amorphous In-Ga-Zn oxide (In:Ga:Zn = 2:3:1), O atom (of a hydroxyl; neighbours Ga at 1.88 Å (which has 4 O), In at 2.22 Å (5 O); H at 0.978 Å; 0.98 Å from the defect) at interstitial H (charge +1; as a hydroxyl; nearest metals Ga at 2.3 Å, Zn at 2.5 Å, In at 2.6 Å, Ga at 3.0 Å and In at 3.2 Å); HSE06 ΔSCF on r²SCAN geometries (remark: a learned potential made the glass; without the cell's charged background, about 0.2 eV higher per unit of positive charge); core-level O 1s binding-energy shift (relative to its element's mean in the defect-free film): 1.79 eV
clean (110) face of TiO2 in the rutile structure, Cl atom (in Cl3Si; bonded to Si; Cl-Si 2.05 Å; one of 2 alike) of the adsorbed product of the step Si2Cl6 → SiCl3* + SiCl3* (SiCl3 = trichlorosilyl), 0.87 nm⁻² coverage; r²SCAN ΔSCF on r²SCAN+rVV10 geometries (remark: its lab check passed, but had no case like this; the product may have lower forms); core-level Cl 2p3/2 binding energy (from the vacuum level of the adsorbate-free surface, calibrated to one measured line): 204.40 eV
CoSi2 in Fm-3m, fluorine interstitial defect, preferred site, F chemical potential from F2(g); PBEsol on rescaled r²SCAN geometries (remark: not checked against measurements); solution energy (without zero-point energy): -0.58 eV; solution energy (with zero-point energy from r2SCAN): -0.56 eV
fluorinated monoclinic HfO2(-111) with a surface F density of 18.3 × 10¹⁴ cm⁻², Al atom (bonded to 2 C and Cl, and to F of the surface) of intact adsorbed AlMe2Cl, 0.76 nm⁻² coverage; HSE06 ΔSCF on r²SCAN+rVV10 geometries (remark: not checked against measurements; the surface is metastable, as it has a lower form; a bond of the surface opens); core-level Al 2p3/2 binding-energy shift (relative to Al bonded to 2 C and Cl in gaseous AlMe2Cl): -0.72 eV
Mg substituting for Cu at the (211) twin boundary in θ-CuAl2, 2.71 solute atoms per nm²; DFT-r2SCAN (remark: may include another fault beside the boundary; a lower, rearranged form isn't counted); shortest Mg-Cu distance: 2.44 Å; shortest Mg-Al distance: 2.73 Å; Bader charge of the Mg solute: 1.55 e; expansion normal to the boundary, relative to the clean one: 0.23 Å
4H-SiC, complex of a sulfur dopant on a carbon site and silicon on the carbon site, 4H polytype, charge +2, on the C site with 4 Si at 1.89 Å, atom: Si with 4 Si at 2.13 to 2.16 Å, part of the defect; PBEsol ΔSCF on r²SCAN geometries (remark: such values missed their lab check; the frozen core may make Si's shifts 10 to 20% too large); core-level Si 2p binding-energy shift (relative to the mean over Si's sites in the perfect crystal): -1.96 eV
Si2N2O in Cmc21, Fe migration by the interstitial mechanism, path: the lowest for long-range travel along one line, charge +2; DFT-r2SCAN (remark: the supercell may bias an open shell's anisotropy; a doubtful electronic state; not checked against measurements); migration barrier at a hydrostatic volume change of -1.5%: 0.780 eV; migration barrier at a hydrostatic volume change of +1.5%: 0.522 eV; migration barrier at -2% biaxial strain in the (001) plane: 0.961 eV; migration barrier at +2% biaxial strain in the (001) plane: 0.394 eV; migration barrier at -1% strain under uniaxial stress along [100]: 0.630 eV; migration barrier at +1% strain under uniaxial stress along [100]: 0.662 eV
lithium-doped ZnTe (F-43m) with a dopant concentration of 2.8×10²⁰ atoms/cm³ (1.56% of the zinc replaced), regular array of uncharged dopant atoms, r2SCAN+rVV10-optimized cell of the undoped host, spin-orbit effects omitted; LAK on r²SCAN geometries (remark: not checked against measurements); energy of the conduction valley at L relative to the band edge (undoped host): 0.255 eV; change on doping in the energy of the conduction valley at L relative to the band edge: -0.003 eV